Experiment gives NbC (Fm-3m) a density of 7.85 g/cm³ (NaCl type, X-ray density) and a = 4.47 Å (298 K). At the DFT (PBEsol) level, rock-salt columbium carbide (space group Fm-3m, no. 225) shows a theoretical density of 7.926 g/cm^3, an average nearest-neighbour interatomic distance of 2.223 angstrom, an a-axis lattice constant of 4.447 angstrom and an average of the 6 shortest interatomic distances from the Nb site of 2.223 angstrom.